Simulation summary

Calculations on an N atom (bonded to 3 Si at 1.76 to 1.78 Å; 1.8 Å from the defect's centre; 0.9 Å into the 4H-SiC from the interface) at a Si dangling bond (backed by two C and one N) (charge 0; spin moment 1 μB; 0.7 Å into the 4H-SiC from the interface) in a stack of nitrided SiO2 on 4H-SiC(11-20) with DFT-HSE06 (remark: one small model of the interface) yield a q_IAO(N) in the ground state of -1.06 e. With ωB97X-D3(BJ), we obtain for the encounter complex for gas-phase conversion of NbF5 and AlH(CH3)2 into NbHF4 and Al(CH3)2F by ligand exchange (spin singlet) a length of the Nb–F bond that is cleaved in the reaction of 2.09 Å, a Mayer bond order of the reaction's scissile Nb–F bond of 0.37, a length of the Al–H bond that is cleaved in the reaction of 1.58 Å, a Mayer bond order of the reaction's scissile Al–H bond of 0.96, a d(Nb–H) for the bond formed by the reaction of 3.99 Å and a Nb-H Mayer bond order (bond formed by the reaction) of 0.00. Calculations on a shorted capacitor of polar (Pca21) Hf0.5Zr0.5O2 (001) between W(110) electrodes (8 cation planes thick, ordered alloy, at -2% biaxial strain, bcc W strained to fit the film, abrupt single-domain model, polarization counted from cubic fluorite, at the interface that the polarization points away from) with r2SCAN+rVV10 (remark: not checked against measurements) yield a number of contacts from film Hf to electrode W, normalized by interface area of 15.8 per nm², a shortest distance from a film hafnium atom to an electrode tungsten atom of 2.97 Å and an average length of interfacial contacts between Hf atoms of the film and W atoms of the electrode of 3.53 Å. With r2SCAN+rVV10, we obtain for the reaction H2 → H* + H* on Cu2O(100) surface bearing 5.6 bridging OH groups per nm², representing the native oxide of copper (A = 1.43 nm² per cell) a q_Bader of the reacting Cu atom at the transition state of 0.54 e and a q_Bader of the reacting O atom at the transition state of -1.20 e. With HSE06 + Boltzmann transport with a constant mean free path, we obtain for D022 Al3Hf in I4/mmm (r2SCAN structure) (remark: the same calculation in r2SCAN missed its lab check; a component's sign depends on the scattering that is assumed) an ordinary RH (B ∥ a, B → 0, 295 K) of 2.26 ×10⁻¹⁰ m³/C, a weak-field ordinary Hall constant at 295 K for a c-axis field (positive if hole-like) of 2.62 ×10⁻¹⁰ m³/C and a direction-averaged initial slope dρ_H/dB of the ordinary Hall resistivity at 295 K (negative if electron-like) of 2.38 ×10⁻¹⁰ m³/C. Calculations on the Σ31 (651)[-111] symmetric tilt grain boundary in bcc Mo with DFT-PBEsol (remark: not checked against measurements) yield a work of separation, W_sep of 4.82 J m⁻². Calculations on the EI fragmentation Mo(C2H4)(CO) + e⁻ → [CO]⁺ + Mo(C2H4) + 2e⁻ (gas phase) with CCSD(T)//ωB97X-D3(BJ) (remark: not checked against measurements; a ground state's spin is unsure) yield a minimum energy thermochemically required for the reaction at 0 K of 15.12 eV. With DFT-r2SCAN, we obtain for an O atom (neighbours Ga at 1.86 Å (which has 4 O), Ga at 1.99 Å (4 O), Zn at 2.00 Å (4 O), In at 2.38 Å (5 O); 2.38 Å from the defect) at an O vacancy holding one H (charge +1; as H on metal; the missing O was bonded to 2 In and 1 Ga; nearest metals Ga at 1.8 Å, In at 2.1 Å, In at 2.2 Å, Ga at 3.1 Å and Ga at 3.2 Å) in amorphous In-Ga-Zn oxide (In:Ga:Zn = 1:3:2) (remark: not checked against measurements; a learned potential made the glass; without the cell's charged background, about 0.2 eV higher per unit of positive charge; with the core hole its sign may differ) an initial-state chemical shift of the O 1s binding energy from its mean in the defect-free film of 0.78 eV and an initial-state contribution to the O 1s binding energy shift, referenced to the same atom with no defect present of 0.60 eV. With HISS, we obtain for nitrogen substituting for oxygen in amorphous indium gallium zinc oxide (In:Ga:Zn = 2:2:1) (O site, first coordination shell in the undefected structure: 3 In at 2.05, 2.07, 2.14 Å) (remark: a learned potential made the glass; not checked against measurements, and a related check on crystals missed; a single hole may be bound too weakly; one site in one model) an effective correlation energy U of -0.04 eV. With PBEsol ΔSCF on r2SCAN geometries, we obtain for the point defect Sr_Hf in ordered Hf0.5Zr0.5O2 in Pc (polar orthorhombic phase, Hf and Zr in alternate (001) planes, charge -2, atom: O with 1 Zr at 1.99 Å, 1 Hf at 2.01 Å and 1 Sr at 2.26 Å, 2.3 Å from the defect) (remark: such values missed their lab check) an O 1s core-level shift relative to the same site in the perfect crystal of -0.74 eV and a ΔEB(O 1s) relative to the perfect-crystal O site average of -0.96 eV. Calculations on Si-terminated C49 ZrSi2(110) with a flat, clean surface (cut with its top layer 0.37 Å above the next (Si) layer, primitive surface cell) with LAK + Boltzmann transport (remark: the same calculation in r2SCAN missed its lab check on pure metals) yield a fraction of drift momentum lost in surface scattering, 1 - p (0 if specular) of 0.681, a thickness-normalized surface resistivity contribution, Δρ·t per surface, thick film, current-direction average of 39.47 μΩ cm nm, a dρ/d(1/t) per surface in the thick-film limit, J ∥ [001] of 25.90 μΩ cm nm, a dρ/d(1/t) per surface in the thick-film limit, J ∥ [1-10] of 53.03 μΩ cm nm, a fraction of drift momentum lost in electron scattering, 1 - p, before relaxation (0 if specular) of 0.666 and a (ρ − ρ_bulk)·d per surface of a thick film in the fully diffuse limit of 57.98 μΩ cm nm. Calculations on the third intermediate in the aqueous cleavage of the Zr-O bond of Zr(OH)3-OZr(OH)3 (a cluster model of ZrO2) by HO2⁻ (keeping its O-O bond) (3 further explicit waters, etchant at 1 mol/L, a path on which the metal first binds the new group; at this point: with the bond whole and a new group other than water on the metal) with B3LYP-D4/C-PCM yield a Zr–O distance to the leaving group of 1.980 Å. With r2SCAN + T-matrix and Boltzmann transport, we obtain for the point defect C_Al in α-Al2O3 in R-3c (charge state 0, 1 unpaired spin, C displaced from the lattice site, defect density 1e20 cm⁻³, directional average) (remark: this method missed its lab check; leaves out scattering by the defect's spin or reorientation) a lattice thermal conductivity at room temperature with defect scattering from the mass difference only of 38.6 W m⁻¹ K⁻¹ and a LTC at room temperature with the defect modelled solely by changes in interatomic force constants of 32.9 W m⁻¹ K⁻¹. Calculations on the elementary step SiHBr* + * → SiBr* + H* on C54-TiSi2(111) with Si termination with RPBE//rev-vdW-DF2 (remark: not checked against measurements) yield a reaction energy for separately adsorbed reactants and products of 0.20 eV. With DFT-r2SCAN, we obtain for N on F's site in CaF2 in Fm-3m a d_min(N–F), q = +3 of 1.39 Å, an off-center distance of the N dopant, charge state +3 of 0.17 Å, a d_min(N–F), q = +2 of 1.50 Å, an off-center distance of the N dopant, charge state +2 of 0.38 Å, a d_min(N–F), q = +1 of 1.49 Å and an off-center distance of the N dopant, charge state +1 of 1.03 Å. Calculations on the gas-phase dissociation AlH3(PMe3) → AlH3 + PMe3 with ωB97M-V//ωB97X-D3(BJ) (remark: not checked against measurements) yield a bond dissociation energy at 0 K of 1.07 eV.